PET-OMAD-S (machine-learned potential) run on YSc3AlN5 in Cm finished: lowest optical phonon at the zone centre (negative if imaginary) = 137.8 cm⁻¹
DFT (PBEsol) run on Mo6PtAl in Pm-3, -1.5% uniaxial strain along [110] finished: density of states within about 0.2 eV of the Fermi level = 0.517 states/eV per atom, energy relative to the unstrained cell = 3.350 meV/atom, uniaxial stress, positive in tension = -4.693 GPa
SCAN run on HfMoN2 in P3m1 finished: density of states within about 0.4 eV of the Fermi level = 0.379 states/eV per atom
DFT (PBE) run on Hf2Ta3C5 in C2/m, -1% strain applied along the [010] axis finished: longest distance from Hf to its first shell of neighbours = 2.308 Å, mean transverse strain = 0.148 %
PET-OMAD-S+D3(BJ) (machine-learned potential) run on Ca4BiI5 in I4/mmm finished: elastic constant C11 = 73.67 GPa, elastic constant C12 = 6.35 GPa, elastic constant C13 = 2.37 GPa, elastic constant C33 = 34.75 GPa, elastic constant C44 = -4.59 GPa
DFT (PBE) run on LaYGa2O6 in P-3m1, same cell size and shape as LaYLu2O6 (remark: without LO-TO splitting) finished: highest zone-center phonon = 503 cm⁻¹
DFT-LDA run on Ta2MoCN2 in Amm2 finished: calculated band gap = 0.00 eV
r2SCAN meta-GGA run on wurtzite MgO in P63mc finished: calculated band gap = 4.01 eV; vs experimental value: MgO (rock-salt, Fm-3m): band gap = 7.8 eV (approximate)
DFT (PBE) run on CdZnTe2 in R3m finished: volume = 32.9 Å³ per atom
HSEsol run on CaZnBr4, sheet finished: calculated smallest direct gap = 4.689 eV
DFT (PBE) run on MnFe2 in P-3m1, +1.5% (10-10) biaxial strain, out-of-plane dimension fixed finished: calculated band gap = 0.00 eV
DFT (PBEsol) run on cubic perovskite SrTiO3, at 12 GPa finished: static dielectric constant = 170.6; vs experimental value: SrTiO3 (perovskite, Pm-3m) at ambient pressure: static permittivity = 300 (298 K)